Calculated properties

CuPtY2 in Fm-3m, #225 was studied in DFT-LDA, where its formation enthalpy equals -0.74 eV atom⁻¹.

Within DFT-LDA, Nb3C2 in P-3m1, #164 is found to have an average volume per atom of 12.5 Å³/atom.

Within r²SCAN+rVV10, MoNbN in P4/nmm, #129 is found to have an average volume per atom of 12.3 Å³/atom.

Within r2SCAN meta-GGA, InP in P4_2/mnm, #136 (remark: doubtful) is found to have a static dielectric constant ε_0 of 11.6. In the lab, InP (F-43m) shows a static permittivity of 12.5 (300 K).

ordered Sr0.8Ba0.2Te in I4/mmm, #139 was studied in MACE-MPA-0 (machine-learned potential), where its lowest optical phonon frequency at Γ (imaginary shown as negative) equals 30.17 cm-1.

TiSiC2 in P3m1, #156 (uniaxial [0001] strain of -3%) was studied in GGA-PBEsol, where its E_strain equals 3.405 meV atom⁻¹ and its uniaxial normal stress (compression negative) equals -2.815 GPa.

Rh2NbHf3 in P4/mmm, #123 was studied in PET-MAD-S 1.6 (machine-learned potential), where its average volume per atom equals 18.1 Å³/atom.

Sr3As2O8 in R-3m, #166 was studied in GGA-PBEsol, where its formation enthalpy equals -2.36 eV atom⁻¹. As measured, it has a formation enthalpy of -3317.1 kJ/mol, or -2.6446 eV/atom (298 K).